Simulation summary

ScAgS₂ (R3m, #160) by r²SCANh, of the electrons alone, at long wavelengths => linear birefringence 0.063, refractive index (RI) 2.609
CuErSe₂ (P3m1, #156) by r²SCANh, of the electrons alone, at long wavelengths => linear birefringence 0.079, refractive index (RI) 2.775
Ti₂CdO₅ (Cmcm, #63) by HSE06, of the electrons alone, at long wavelengths => linear birefringence 0.013, refractive index (RI) 1.866
CaBi2Te4 (R-3m) by r²SCAN, of the electrons alone, at long wavelengths => linear birefringence 0.652, refractive index (RI) 3.724
Nd2O2Te (I4/mmm) by HSE06, of the electrons alone, at long wavelengths => linear birefringence 0.250, refractive index (RI) 2.462
Mg₄Ca₃SrSi₈O₂₄ (P2, #3) by r²SCAN, of the electrons alone, at long wavelengths => linear birefringence 0.036, refractive index (RI) 1.693
Al₄GeS₇ (Pmn2₁, #31) by r²SCAN, of the electrons alone, at long wavelengths => linear birefringence 0.086, refractive index (RI) 2.154
4H-zinc(II) sulfide (P6₃mc, #186) by r²SCANh, of the electrons alone, at long wavelengths => linear birefringence 0.013, refractive index (RI) 2.273 [expt.: ZnS (phase not stated): refractive index 2.37 (single value); ZnS (wurtzite, P63mc): size of the birefringence 0.004 (single crystal, at 1400 nm)]
Hf₂Ba₃O₇ (I4/mmm, #139) by B3LYP, of the electrons alone, at long wavelengths => linear birefringence 0.010, refractive index (RI) 1.974
monoclinic gadolinium molybdate by HSE06, on the structure from r²SCAN+U+rVV10, of the electrons alone, at long wavelengths => linear birefringence 0.051, refractive index (RI) 1.988 [expt.: Gd2Mo3O12 (phase not stated): refractive index 1.848 (single crystal, at 633 nm, in the basal plane, mm2 phase)]
SnZr₃O₈ (P1, #1) by r²SCAN, of the electrons alone, at long wavelengths => linear birefringence 0.096, refractive index (RI) 2.167
magnesium scandium sulfide thiospinel by r²SCAN, of the electrons alone, at long wavelengths => linear birefringence 0.000, refractive index (RI) 2.396
SnO₅S (Pnma, #62) by HSE06, of the electrons alone, at long wavelengths => linear birefringence 0.064, refractive index (RI) 1.666
ZnCdMg₂O₄ (I4̄2m, #121) by B3LYP, of the electrons alone, at long wavelengths => linear birefringence 0.019, refractive index (RI) 1.837
CaY2O4 (Fd-3m) by PBE0, of the electrons alone, at long wavelengths => linear birefringence 0.000, refractive index (RI) 1.811
FeNi₂SbO₆ (R3, #146) by HSE06, on the structure from r²SCAN+U, of the electrons alone, at long wavelengths => linear birefringence 0.026, refractive index (RI) 2.179
triclinic CaGe₂O₅ by r²SCANh, of the electrons alone, at long wavelengths => linear birefringence 0.056, refractive index (RI) 1.843
BaY2O4 (Pnma) by r²SCAN, of the electrons alone, at long wavelengths => linear birefringence 0.029, refractive index (RI) 2.001
BaSc₂Se₄O₁₂ (P1̄, #2) by r²SCANh, of the electrons alone, at long wavelengths => linear birefringence 0.123, refractive index (RI) 1.788
palmierite-type strontium orthovanadate by r²SCANh, of the electrons alone, at long wavelengths => linear birefringence 0.014, refractive index (RI) 1.865
beta-HfB₂O₅ by r²SCAN0, of the electrons alone, at long wavelengths => linear birefringence 0.020, refractive index (RI) 1.869
Ti₃Ba₄O₁₀ (Fmm2, #42) by r²SCAN, of the electrons alone, at long wavelengths => linear birefringence 0.061, refractive index (RI) 2.229
BaPbAl4O8 (Pm) by HSE06, of the electrons alone, at long wavelengths => linear birefringence 0.022, refractive index (RI) 1.740
cubic double perovskite barium zinc tungstate by r²SCANh, of the electrons alone, at long wavelengths => linear birefringence 0.000, refractive index (RI) 2.090